DFT results

formula; system; theory; remark; initial-state O 1s binding-energy shift (relative to its element's mean in the defect-free film) [eV]
amorphous InGaZnO4; O atom (neighbours Ga at 1.85 Å (which has 4 O), Ga at 1.96 Å (5 O), In at 2.16 Å (5 O)), defect-free, quenched sample 1; r2SCAN; "not checked against measurements; a learned potential made the glass"; 0.43